{"compound": "intermetallic Sc6NiZn5", "space_group": "Cmmm, no. 65", "method": "r2SCAN", "⟨q_Bader⟩(Sc) [e]": 1.46, "⟨q_Bader⟩(Ni) [e]": -1.84, "⟨q_Bader⟩(Zn) [e]": -1.38}